At the r²SCAN+rVV10 level, a free-standing Hf0.5Zr0.5O2 slab (parent phase: antipolar orthorhombic Pbca, orientation: (001), cation layers: 6) (2 H2O adsorbed on each side of the slab per 53 Å² cell, Hf and Zr on alternating planes, indexed to a 10.0 × 5.2 × 5.1 Å bulk cell) (remark: not checked against measurements) shows a tensile surface stress along the 5.24 Å in-plane lattice vector (compression negative) of 0.43 N/m, a τ⊥ (surface stress normal to the 5.24 Å cell edge, tension positive) of 0.71 N/m and a shear surface stress along the 5.24 Å cell edge (absolute value) of 0.00 N/m.